α-cristobalite SiO2(101) with 4.9 Si-CH3 per nm², surface C atom (bonded to 3 H, and to F of the adsorbate; 0.8 Å above the adsorbate-free surface's top heavy atom) beside reacted F2 (split into CH3F (with CH3 from the slab, with no bond to the surface) and F (on Si)), coverage 0.61 per nm² by HSE06 ΔSCF on r²SCAN+rVV10 geometries (remark: its lab check passed, but had no case like this; other products may be lower) -> C 1s core ionization energy (relative to the vacuum level of the surface with no adsorbate, calibrated using one experimental peak) 292.01 eV